HSE06 ΔSCF run on slab of GaN with SiO₂-covered polar faces, Si atom (bonded to 3 O at 1.58 to 1.79 Å and 1 N at 1.74 Å; 1.9 Å from the defect's centre; 1.0 Å into the amorphous SiO2 from the interface at the N face (000-1) of GaN) at an O vacancy (charge +2; 2.7 Å into the amorphous SiO2 from the interface at the N face (000-1) of GaN) in a stack (remark: atoms' shifts narrowly missed their lab check; one small model of the interface; the frozen core made Si's shifts 12% too large in test molecules) finished: Si 2p core-level shift relative to the same atom in the defect-free structure = 1.73 eV